DFT results

| Compound | Symmetry | Case | Method | Longest center-to-vertex distance in the Te coordination polyhedron [angstrom] | ε_⊥ (normal to the (001) plane) [%] |
|---|---|---|---|---|---|
| monoclinic NbSnSe₂Te₂ | P2/m, monoclinic | under biaxial strain of -4.5% in the (001) plane | PBE+D3(BJ) | 2.968 | 2.873 |
| CdMnSeTe | Cm | -1.5% biaxial strain in the (001) plane | DFT (PBEsol) | 2.783 | 1.605 |